Simulation summary

crystal	symmetry	method	result
Ru2Si	Pnma	DFT (r2SCAN)	resistivity times mean free path along worst axis 16.0 ×10⁻¹⁶ Ω m²
Y2ScRhAl3Ge2	Amm2	DFT (r2SCAN)	resistivity times mean free path along worst axis 37.3 ×10⁻¹⁶ Ω m²
Pr₅Bi₃	P6₃/mcm	r2SCAN+rVV10	resistivity times mean free path along worst axis 40.4 ×10⁻¹⁶ Ω m²
Y₂FeSi₂	Immm	DFT (r2SCAN)	resistivity times mean free path along worst axis 56.6 ×10⁻¹⁶ Ω m²
La2PS	Pmmn	r2SCAN+rVV10	resistivity times mean free path along worst axis 23.1 ×10⁻¹⁶ Ω m²
Sc₅Pd₄In	P4/mmm	DFT (r2SCAN)	resistivity times mean free path along worst axis 13.3 ×10⁻¹⁶ Ω m²
BaLaPd₂	P2₁/m	DFT (r2SCAN)	resistivity times mean free path along worst axis 24.3 ×10⁻¹⁶ Ω m²
YCu₄Ge₂	Cmmm	DFT (r2SCAN)	resistivity times mean free path along worst axis 14.3 ×10⁻¹⁶ Ω m²
Eu₄As₂O	I4/mmm	r2SCAN+rVV10	resistivity times mean free path along worst axis 407 ×10⁻¹⁶ Ω m²; spin polarisation of current 96 %
Ir₅Zn₂GeB₂	P4/mbm	DFT (r2SCAN)	resistivity times mean free path along worst axis 40.4 ×10⁻¹⁶ Ω m²
Mg4Pd3Pt2	P-3m1	DFT (r2SCAN)	resistivity times mean free path along worst axis 14.1 ×10⁻¹⁶ Ω m²
Ba₂Pd₆SnAs	R-3m	DFT (r2SCAN)	resistivity times mean free path along worst axis 35.7 ×10⁻¹⁶ Ω m²
CrRh₅Zn₂	I4/mmm	DFT (r2SCAN)	resistivity times mean free path along worst axis 13.0 ×10⁻¹⁶ Ω m²; spin polarisation of current 30 %
Pd6CuIn	P4/mmm	DFT (r2SCAN)	resistivity times mean free path along worst axis 9.29 ×10⁻¹⁶ Ω m²
La₄P₃	R-3m	r2SCAN+rVV10	resistivity times mean free path along worst axis 88.6 ×10⁻¹⁶ Ω m²; spin polarisation of current -19 %
La₃Ir₂Si₂	Cmcm	DFT (r2SCAN)	resistivity times mean free path along worst axis 45.2 ×10⁻¹⁶ Ω m²
Rh₃Sn	I4/mmm	DFT (r2SCAN)	resistivity times mean free path along worst axis 18.4 ×10⁻¹⁶ Ω m²; spin polarisation of current 53 %
YTiC₂	P6₃/mmc	DFT (r2SCAN)	resistivity times mean free path along worst axis 21.1 ×10⁻¹⁶ Ω m²
CaZn₂AlSi	I-4m2	DFT (r2SCAN)	resistivity times mean free path along worst axis 127 ×10⁻¹⁶ Ω m²
La₄MgZn₅	P4/mmm	DFT (r2SCAN)	resistivity times mean free path along worst axis 29.1 ×10⁻¹⁶ Ω m²; spin polarisation of current -4 %
La₅Sn₂Si₂	Cmce	DFT (r2SCAN)	resistivity times mean free path along worst axis 194 ×10⁻¹⁶ Ω m²; spin polarisation of current 19 %
SrPd₂In₅	Immm	DFT (r2SCAN)	resistivity times mean free path along worst axis 24.6 ×10⁻¹⁶ Ω m²
Tl₃WO₇	Cmcm	DFT (r2SCAN)	resistivity times mean free path along worst axis 609 ×10⁻¹⁶ Ω m²
PdAgZn2	P4/mmm	DFT (r2SCAN)	resistivity times mean free path along worst axis 8.23 ×10⁻¹⁶ Ω m²